DFT results

| Crystal | Space group | Method | Result |
|---|---|---|---|
| orthorhombic HfTi₂Ru intermetallic | Immm, No. 71 | r2SCAN | interband ε2 (0.5 eV) 48; interband ε2 (0.75 eV) 33; interband ε2 (1 eV) 26; interband ε2 (1.25 eV) 28; interband ε2 (1.5 eV) 28; interband ε2 (2 eV) 27 |
| hexagonal VRhGa intermetallic | P6₃/mmc, No. 194 | r2SCAN | interband ε2 (3 eV) 12; interband ε2 (5 eV) 10 |
| rhombohedral La₃Y₅S₈ (lanthanum yttrium sulfide) | R3̄m, No. 166 | r2SCAN | interband ε2 (0.5 eV) 21; interband ε2 (0.75 eV) 6.1; interband ε2 (1 eV) 3.0; interband ε2 (1.25 eV) 2.1; interband ε2 (1.5 eV) 1.6; interband ε2 (2 eV) 2.0 |
| tetragonal BaCa₄Zn₅ intermetallic | P4/mmm, No. 123 | r2SCAN | interband ε2 (3 eV) 5.4; interband ε2 (5 eV) 3.6 |
| tetragonal Ca₂PdGa₁₀ intermetallic | I4/mmm, No. 139 | r2SCAN | interband ε2 (3 eV) 20; interband ε2 (5 eV) 5.5 |
| HfTiGe2Sb2 | P4mm | r2SCAN | interband ε2 (0.5 eV) 21; interband ε2 (0.75 eV) 17; interband ε2 (1 eV) 17; interband ε2 (1.25 eV) 16; interband ε2 (1.5 eV) 16; interband ε2 (2 eV) 23 |
| hexagonal Ba₂Au₆Si₃ (barium gold silicide) | P6̄2m, No. 189 | r2SCAN | interband ε2 (3 eV) 9.4; interband ε2 (5 eV) 5.8 |
| rhombohedral Mg₂Ir₃P (magnesium iridium phosphide) | R3̄m, No. 166 | r2SCAN | interband ε2 (0.5 eV) 75; interband ε2 (0.75 eV) 57; interband ε2 (1 eV) 43; interband ε2 (1.25 eV) 31; interband ε2 (1.5 eV) 34; interband ε2 (2 eV) 25 |
| monoclinic WMoRh₄ intermetallic | C2/m, No. 12 | r2SCAN | interband ε2 (0.5 eV) 62; interband ε2 (0.75 eV) 56; interband ε2 (1 eV) 54; interband ε2 (1.25 eV) 50; interband ε2 (1.5 eV) 47; interband ε2 (2 eV) 42 |
| monoclinic Pt₂IrTe₆ (platinum iridium telluride) | C2/m, No. 12 | r²SCAN+rVV10 | interband ε2 (0.5 eV) 25; interband ε2 (0.75 eV) 16; interband ε2 (1 eV) 15; interband ε2 (1.25 eV) 19; interband ε2 (1.5 eV) 16; interband ε2 (2 eV) 17 |
| La4SeBr5 | C2/m | r²SCAN+rVV10 | interband ε2 (3 eV) 2.8; interband ε2 (5 eV) 1.1 |
| hexagonal Sc₃NiPt₂Sn₃ intermetallic | P6̄2m, No. 189 | r2SCAN | interband ε2 (3 eV) 19; interband ε2 (5 eV) 9.7 |